When Ca1 S1 Se2 Sr2 [No. 15] is calculated with GGA-PBEsol, the static relative permittivity is 12.2.